rev-vdW-DF2 predicts that Ge2SSe (Pmn21) (+0.8% biaxial strain in the (010) plane) has a V/N of 22.6 Å3/atom. r2SCAN predicts that Mg4Sb2Se (P4/mmm) has a computed bandgap of 0.00 eV. GFN1-xTB (tight binding) predicts that SnGe (P63mc) (+1.2% uniaxial strain along [0001]) has a V/N of 28.4 Å3/atom. PBEsol gives Sc3BN4 (P21/m) a V/N of 11.2 Å3/atom. MACE-MPA-0 (machine-learned potential) gives alpha-MoSi2 (I4/mmm) (+1.5% biaxial strain in the (110) plane, other dimensions held) a frequency of the lowest Γ-point optical mode (negative values denote imaginary frequencies) of 230.6 cm-1. LAK predicts that double perovskite Ba2ZnMoO6 (under an applied pressure of 4.5 GPa) has a computed bandgap of 2.66 eV. PBEsol+D3(BJ) predicts that InGaPSb (Pmm2) (+2.4% biaxial strain in the (100) plane) has a strain-induced change in total energy of 11.75 meV/atom and a mean biaxial stress (tension positive) of 2.984 GPa. PBE+U predicts that VF2 (P42/mnm) (+0.5% biaxial strain in the (001) plane) has a frequency of the lowest Γ-point optical mode (negative values denote imaginary frequencies) of 60.01 cm-1. rev-vdW-DF2 predicts that ZrTi2Si2Ge (Cmmm) (+1.5% strain applied along the [100] axis) has an electronic DOS in a window of about ±0.2 eV centered on the Fermi energy of 0.562 states/eV per atom, a strain-induced change in total energy of 1.667 meV/atom and a σ_uniaxial (tensile > 0) of 2.202 GPa. PBE gives Cr3Nb2WN6 (Cmmm) a magnetic moment of 0.54 μB/atom. PBE predicts that HfTaMoC3 (C2/c) has an electronic DOS in a window of about ±0.4 eV centered on the Fermi energy of 0.397 states/eV per atom and a ΔE vs. Imm2 order of 0.585 meV/atom. rVV10 predicts that Ge2VAsS5 (P3m1) (in the Ge2VSbS5 lattice) has a magnetic moment of 0.22 μB/atom.